Computed values

| crystal | space group | system | method | result |
|---|---|---|---|---|
| SnSi5 | P3m1 | - | DFT (PBE) | unit-cell parameter a 4.001 Å; c-axis lattice parameter 9.848 Å; crystal density 3.151 g/cc; average distance from each atom to its closest neighbor 2.401 Å; shortest distance between non-H atoms 2.353 Å |
| ZnGa2Se4 | I-4 | point defect Al_Zn, +3% biaxial strain in the (001) plane, 1/5 doping | DFT (PBE) | unit-cell parameter a 5.799 Å; c-axis lattice parameter 10.82 Å; doped-site bond distance d_avg, averaged over the 4 nearest neighbours 2.456 Å; ΔV/V (per-atom volumes) 0.641 % |